Simulation summary

Task: estimate the rev-vdW-DF2 result for the SiF4 adsorbate on the Si/Ti-terminated Ti5Si3(0001) facet (remark: the program warned about an electronic state).
Answer: zero-point energy change on adsorption (ΔZPE) -0.02 eV, Bader net charge Q_ads -1.25 e, work function shift on adsorption at 1 adsorbate per 1.44 nm² 0.54 eV and highest-frequency harmonic mode of the adsorbate 859 cm⁻¹

Q: What does optB88-vdW//rev-vdW-DF2 give for cyclo-C(CHCH3)CCHCHCH/NiSi(111) (Ni/Si termination) (remark: the same calculation in rev-vdW-DF2 missed its lab check)?
A: The formation energy w.r.t. CH4(g) + H2(g) is 6.23 eV.

Q: What does transition-state theory on optB88-vdW//r2SCAN+rVV10 give for bis(ethylbenzene)molybdenum adsorbed on a full inhibitor layer of butylphosphonic acid (bound by BuPO3H2 + OH* → PC4H10O3* + H2O; 5.4 per nm²) on non-crystalline Al2O3 with 7.2 surface OH groups per square nanometer (lateral cell area: 1.11 nm²) (remark: not checked against measurements; crowded by its periodic images; one patch of a glass that a learned potential made; the reference layer relaxed to a lower form; the slab has a lower form; with estimated vibrations)?
A: The activation energy for molecular desorption from the Arrhenius equation at 250 °C is 0.99 eV, the base-10 logarithm of the rate constant for desorption of the intact molecule in s⁻¹ at 150 °C is 6.7, the base-10 logarithm of the rate constant for desorption of the intact molecule in s⁻¹ at 250 °C is 8.9 and the base-10 logarithm of the rate constant for desorption of the intact molecule in s⁻¹ at 350 °C is 10.4.

Task: estimate the LAK on r2SCAN geometries result for GaN (hexagonal, P63mc) with 2.78% Zn occupancy on the Ga site (1.2×10²¹ cm⁻³) (periodic charge-neutral doping, pristine r2SCAN lattice constants, SOC not included) (remark: not checked against measurements).
Answer: energy difference between the valence band edge and the Fermi level (E_v − E_F) 0.120 eV and E_C − E_F 2.735 eV

Q: What does r2SCAN+rVV10//rev-vdW-DF2 give for cyclo[CH(SiCl3)CHCHCHCH]* dissociation to (Cp)* and SiCl3* over Si-terminated C49 TiSi2(021) (indexed with a < c < b) (remark: the same calculation in rev-vdW-DF2 missed its lab check; a much lower path may exist; DFT didn't follow the whole path)?
A: The barrier height from the adsorbed reactant to the transition state is 1.52 eV and the transition-state energy referenced to the vapour-phase reactant is 0.15 eV.

Q: What does r2SCAN give for hexagonal AlN in No. 186 (wurtzite, (10-10)[-12-10] shear, all other stress components relaxed)?
A: The strain perpendicular to the slip plane at a shear strain of 21% is 2.9 %, the strain perpendicular to the slip plane at a shear strain of 22.8% is 3.2 %, the strain perpendicular to the slip plane at a shear strain of 24.5% is 3.5 %, the strain perpendicular to the slip plane at a shear strain of 26.2% is 3.7 % and the strain perpendicular to the slip plane at a shear strain of 28% is 3.9 %.

Task: estimate the ωB97M-V//ωB97X-D3(BJ) result for gaseous MoCpCl(CO) (name: carbonylchloro(cyclopentadienyl)molybdenum) (remark: the singlet is spin-contaminated, so the true gap is probably about twice this).
Answer: E(singlet) − E(triplet) 0.19 eV

Q: What does PBEsol give for an isolated Ru adatom on F-passivated Si(111) with one F per top-layer Si atom (remark: the same calculation in r2SCAN+rVV10 missed its lab check on metal adatoms; it lies within the top layers, so is no ordinary adatom; an idealized termination)?
A: The adatom adsorption energy E_ads (gas-phase atom as zero, negative if bound) is -5.995 eV.

Q: What does r2SCAN give for N on O's site in HfZrO4 in Pc (polar orthorhombic phase, Hf and Zr in alternate (001) planes, charge -1, on the O site with 2 Hf at 2.12 to 2.24 Å and 2 Zr at 2.15 to 2.26 Å, atom: Zr with 6 O at 2.08 to 2.29 Å and 1 N at 2.10 Å, 2.1 Å from the defect)?
A: The Zr Bader charge q (ground state) is 2.60 e and the defect-induced change in the Bader charge on zirconium is -0.07 e.

Q: What does PBEsol give for the point defect Mn_In in InP (-1 charge state with 5 unpaired e⁻)?
A: The distance between Mn and its 4 nearest P neighbours is 2.40 Å and the longitudinal force constant Φ_L(Mn–P) for the 4 P atoms nearest to Mn is 4.6 eV/Å².

Task: estimate the r2SCAN result for the point defect Ta_i in cubic BAs in No. 216 (q = +1).
Answer: Ta–As distance (4th to 6th nearest As atoms) 2.65 Å and bond-stretching force constant k between Ta and its 4th through 6th closest As atoms 7.8 eV/Å²

Task: estimate the r2SCAN result for an O atom (bonded to 2 In and 1 Ga; 3.92 Å from the defect) at an O vacancy (charge +2; the missing O was bonded to 3 In; nearest metals In at 2.3 Å, In at 2.4 Å, In at 2.5 Å, In at 2.8 Å and Ga at 3.7 Å) in amorphous In-Ga oxide (In:Ga = 3:1) (remark: such values missed their lab check; a learned potential made the glass).
Answer: ¹⁷O QCC (C_Q) -4.10 MHz and quadrupolar asymmetry parameter η_Q 0.75

Task: estimate the DD-r2SCAN result for the point defect F_As in GaAs (most stable configuration of each charge state).
Answer: lowest principal elastic dipole moment at charge 0 (positive sign: defect expands the lattice) -12.5 eV, intermediate eigenvalue of the elastic dipole tensor in charge state 0 (positive for lattice expansion) -7.1 eV and highest principal component of the elastic dipole tensor, P_max (charge state 0, positive for expansion of the host) 1.8 eV

Q: What does LAK ΔSCF on r2SCAN geometries give for an O atom (neighbours Ga at 1.79 Å (which has 4 O), Ga at 1.79 Å (4 O), Zn at 2.39 Å (5 O); 2.58 Å from the defect) at an O vacancy holding one H (charge +1; as H on metal; the missing O was bonded to 1 Ga and 3 Zn; nearest metals Zn at 1.8 Å, Zn at 1.9 Å, Zn at 2.3 Å, Ga at 2.8 Å and Zn at 3.3 Å) in amorphous In-Ga-Zn-O (In:Ga:Zn = 1:3:6) (remark: not checked against measurements; a learned potential made the glass; without the cell's charged background, about 0.2 eV higher per unit of positive charge)?
A: The O 1s core-level shift (CLS) from the mean O binding energy in the pristine film is 0.34 eV.

Task: estimate the r2SCAN result for the point defect Al_i in cubic Al3Lu in No. 221 (remark: this method missed its lab check on diffusion in compounds).
Answer: barrier height for migration 0.13 eV and activation energy for diffusion (formation + migration), stoichiometric crystal at 300 °C 2.15 eV

Task: estimate the r2SCAN result for hexagonal wurtzite Al0.75Sc0.25N with 2.08% anion-site P doping (stress-free, Al36Sc12PN47 SQS supercell, one configuration) (remark: the same calculation in r2SCAN+rVV10 missed its lab check).
Answer: ε∞ (E ⊥ c) 4.87 and electronic dielectric constant along [0001] 5.14

Task: estimate the RPBE//rev-vdW-DF2 result for the reaction SiH2Cl* → SiH2* + Cl* on Ir(111) (remark: not checked against measurements).
Answer: reaction energy at infinite separation of the adsorbed species -0.10 eV

Q: What does r2SCAN give for a Zn atom (bonded to 4 O; 3.63 Å from the defect) at interstitial H (charge -1; as a hydroxyl; nearest metals Zn at 2.5 Å, Zn at 2.5 Å, Zn at 3.2 Å, Ga at 3.6 Å and In at 3.6 Å) in low-density non-crystalline InGaZnO4 (mass density 4.75 g/cm³) (remark: such values missed their lab check; a learned potential made the glass; metals trap two of the electrons, and in HSE06 such forms are almost never as stable as charge +1)?
A: The electric quadrupole interaction constant C_Q(⁶⁷Zn) is -15.3 MHz and the quadrupolar asymmetry parameter η_Q is 0.39.

Q: What does ωB97M-V//ωB97X-D3(BJ) give for the gas-phase dissociation AlMe2(OPh) → AlMe(OPh) + CH3 (remark: not checked against measurements)?
A: The dissociation energy at 0 K is 3.66 eV.

Task: estimate the PBEsol result for the Σ67 (972)[-111] symmetric tilt grain boundary in bcc Mo (remark: the same calculation in r2SCAN missed its lab check).
Answer: GB energy 1.994 J/m^2

Q: What does PBEsol on HSE06 geometries give for the model's 4 O atoms bonded to two Ga and two Zn in the amorphous InGaZnO4 in a stack of amorphous Al2O3 on amorphous InGaZnO4 (remark: atoms' shifts narrowly missed their lab check; one small model of the interface)?
A: The average initial-state binding-energy shift ΔE_B of the O 1s level from its mean in the interior of the amorphous InGaZnO4 is 0.27 eV, the minimum initial-state O 1s core-level shift relative to the mean line inside the amorphous InGaZnO4 is -0.27 eV and the highest initial-state O 1s CLS from the average line in the interior of the amorphous InGaZnO4 is 1.04 eV.

Q: What does r2SCAN give for an In atom (neighbours O at 2.00, 2.11, 2.13, 2.22 and 2.46 Å; nearest metal Ga at 2.89 Å; 2.68 Å from the defect) at an O vacancy (charge +2; the missing O was bonded to 2 In and 1 Zn; nearest metals Zn at 2.2 Å, In at 2.3 Å, In at 2.7 Å, Zn at 3.2 Å and In at 3.3 Å) in amorphous In-Ga-Zn oxide (In:Ga:Zn = 5:1:3) (remark: not checked against measurements; a learned potential made the glass; without the cell's charged background, about 0.2 eV higher per unit of positive charge; with the core hole its sign may differ)?
A: The In 1s BE shift (initial state only) vs. mean In BE of the defect-free film is 1.13 eV and the defect-induced initial-state shift in the In 1s binding energy of the same atom is 0.63 eV.

Q: What does optB88-vdW//PBE0-D3(BJ) give for the gas-phase reaction Al(C2H5)2F → Al(C2H5)2 + F (remark: not checked against measurements)?
A: The reaction enthalpy at 298 K is 669.6 kJ/mol.

Q: What does LAK give for La on Si's site in a stack of amorphous SiO2 between W(110) electrodes with 1.8 more O per nm² (3.0 Å from the electrode's outer plane at interface 1, at a site bonded to 4 O, 8.8×10¹³ per cm²) (remark: one site in one model; the defect moves or rebonds away from this site; includes another atom's leaving its site)?
A: The change in the electrode's Bader electron count caused by the defect is -0.44 and the q_B(La), the net Bader charge is 2.17 e.

Task: estimate the ωB97M-V//ωB97X-D3(BJ) result for the gas-phase dissociative ionization e⁻ + Ta(vinyl)Cl4 → Ta(vinyl)Cl3 + Cl⁺ + 2 e⁻ (remark: not checked against measurements).
Answer: thermochemical threshold E_th(0 K) 16.67 eV

Task: estimate the r2SCAN-D4//ωB97X-D3(BJ) result for the gas-phase dissociative electron attachment e⁻ + Ti(MeCp)F3 → Ti(MeCp)F2 + F⁻ (remark: not checked against measurements).
Answer: thermochemical threshold E_th(0 K) 2.37 eV

Task: estimate the transition-state theory on rev-vdW-DF2//r2SCAN+rVV10 (no better than guessing on published processes) result for the initial uptake of tricarbonyl(trimethylenemethane)ruthenium after the inhibitor (dimethylamino)trimethylsilane (100 Pa; a layer with a one-molecule gap in each cell wherever it stays) on TiN(111) bearing a full monolayer of O on the next N sites, one third of them capped with H, vs. amorphous SiO2 at 4.1 OH/nm² (partial pressure of the precursor: 10 Pa) (remark: this method missed its lab check on sticking probabilities; first steps on ideal surfaces, not a film's selectivity; one patch of a glass that a learned potential made; the reference surface relaxed to a lower form; the slab has a lower form; this approach missed its lab check on selectivity; uptake on SiO2 is rough; uptake on oxidised TiN is rough).
Answer: log10 of the uptake rate on oxidised TiN over that on SiO2 at 150 °C 4.0

Q: What does ωB97X-D3(BJ) give for gaseous TiF4(OMe2)⁻ (doublet, anion of: (dimethyl ether)tetrafluorotitanium)?
A: The widest F–Ti–O angle is 174 degrees.

Task: estimate the optB88-vdW//rev-vdW-DF2 result for CH3NH(a) → CH3(a) + NH(a) at the Si-terminated WSi2(112) surface, tetragonal polymorph (remark: the same calculation in rev-vdW-DF2 missed its lab check; the surface itself rearranges).
Answer: barrier height from the adsorbed reactant to the transition state 2.36 eV

Task: estimate the PBE0-D3(BJ)//ωB97X-D3(BJ) result for the TaBr + Cl⁺ + 2e⁻ channel in the electron ionization of gas-phase TaClBr (remark: not checked against measurements; includes a large, rough spin-orbit shift; a ground state's spin is unsure).
Answer: thermochemical threshold E_th(0 K) 18.28 eV

Q: What does r2SCAN with a full core hole give for an O atom (neighbours Ga at 1.81 Å (which has 4 O), In at 2.10 Å (5 O), In at 2.19 Å (6 O); 2.87 Å from the defect) at an O vacancy (charge +2; the missing O was bonded to 1 In, 1 Ga and 1 Zn; nearest metals Zn at 2.1 Å, Ga at 2.7 Å, In at 2.9 Å, Zn at 3.4 Å and Ga at 3.5 Å) in amorphous In-Ga-Zn-O (In:Ga:Zn = 1:2:1) (remark: such values missed their lab check; a learned potential made the glass; includes a lasting rearrangement of the glass)?
A: The oxygen K-edge absorption threshold shift ΔE relative to the same atom in the absence of the defect is -0.24 eV and the shift in the center of gravity of the O K-edge absorption relative to the same atom without the defect is -0.09 eV.

Task: estimate the HSE06 ΔSCF on r2SCAN+rVV10 geometries result for a Si atom (in Cl2Si; bonded to 2 Cl, and to N and Si of the surface) of reacted SiCl2 (turned into Cl2H2NSi (with NH2 from the slab, on Si)) on NH2- and NH-covered beta-phase Si3N4(0001) (6.0 and 6.0 per nm², respectively) (adsorbed at an areal density of 0.67/nm²) (remark: its lab check passed, but had no case like this; other products may be lower).
Answer: Si 2p3/2 XPS binding energy referred to the vacuum level of the surface before adsorption and calibrated to a single measured peak 105.94 eV and ΔBE(Si 2p3/2) vs. the substrate peak 1.26 eV